First-principles data

Formula & Space group & Functional & Result \\
\hline
Cs$_2$TeCl$_4$IBr & I4mm & PET-OMat-S (machine-learned potential) & ω$_{max}$(Γ) of the simulation cell 252.6 cm^-1 \\
Cs$_2$Pt$_3$Se$_4$ & Fmmm & r2SCAN & ω$_{max}$(Γ) of the simulation cell 236.5 cm^-1 \\
MgHg3S2SeTe & Cm & r2SCAN & ω$_{max}$(Γ) of the simulation cell 322.5 cm^-1; energy relative to the composition-weighted average of Hg$_4$S$_2$SeTe and Mg$_4$S$_2$SeTe in their Cm forms 15.63 meV/atom \\
Li$_2$TaNbO$_6$ & P1 & r2SCAN & ω$_{max}$(Γ) of the simulation cell 791.5 cm^-1; energy relative to the composition-weighted average of LiTaO$_3$ and LiNbO$_3$ in their P$\bar{1}$ forms 0.793 meV/atom \\